{"formula": "B2 PdAl", "sg": "No. 221", "xc": "r2SCAN", "wavelength of the reflectance dip [nm]": 500, "dip reflectivity R_dip [%]": 15}
{"formula": "IrGa₂Al", "sg": "No. 63", "xc": "r2SCAN", "wavelength of the reflectance dip [nm]": 650, "dip reflectivity R_dip [%]": 44}
{"formula": "Y₂Mg", "sg": "No. 123", "xc": "r2SCAN", "wavelength of the reflectance dip [nm]": 580, "dip reflectivity R_dip [%]": 47}
{"formula": "AcMg₂Au", "sg": "No. 63", "xc": "r2SCAN", "wavelength of the reflectance dip [nm]": 690, "dip reflectivity R_dip [%]": 60}
{"formula": "Ti₅GeSb₃", "sg": "No. 193", "xc": "r2SCAN", "wavelength of the reflectance dip [nm]": 400, "dip reflectivity R_dip [%]": 42}
{"formula": "Y2Rh3PdGa4", "sg": "P-4m2", "xc": "r2SCAN", "wavelength of the reflectance dip [nm]": 570, "dip reflectivity R_dip [%]": 50}
{"formula": "Ta₂V₃Si", "sg": "No. 166", "xc": "r2SCAN", "wavelength of the reflectance dip [nm]": 690, "dip reflectivity R_dip [%]": 55}
{"formula": "GdAu₂Zn₃", "sg": "No. 191", "xc": "r2SCAN", "wavelength of the reflectance dip [nm]": 430, "dip reflectivity R_dip [%]": 42}
{"formula": "Y₃Mg₃RhGa₂", "sg": "No. 189", "xc": "r2SCAN", "wavelength of the reflectance dip [nm]": 430, "dip reflectivity R_dip [%]": 39}
{"formula": "Ti₄MnRh₅", "sg": "No. 123", "xc": "r2SCAN", "wavelength of the reflectance dip [nm]": 580, "dip reflectivity R_dip [%]": 46}
{"formula": "Sc6ZnBi2", "sg": "P-62m", "xc": "r2SCAN", "wavelength of the reflectance dip [nm]": 480, "dip reflectivity R_dip [%]": 36}
{"formula": "NpMn2", "sg": "Fd-3m", "xc": "r2SCAN", "wavelength of the reflectance dip [nm]": 420, "dip reflectivity R_dip [%]": 51}
{"formula": "Sc₂Zn₅Ga", "sg": "No. 63", "xc": "r2SCAN", "wavelength of the reflectance dip [nm]": 440, "dip reflectivity R_dip [%]": 42}
{"formula": "YMgPt2Zn2", "sg": "P-3m1", "xc": "r2SCAN", "wavelength of the reflectance dip [nm]": 440, "dip reflectivity R_dip [%]": 45}
{"formula": "Mg2PtCu", "sg": "Fm-3m", "xc": "r2SCAN", "wavelength of the reflectance dip [nm]": 550, "dip reflectivity R_dip [%]": 61}
{"formula": "ScHfAl₆", "sg": "No. 123", "xc": "r2SCAN", "wavelength of the reflectance dip [nm]": 720, "dip reflectivity R_dip [%]": 46}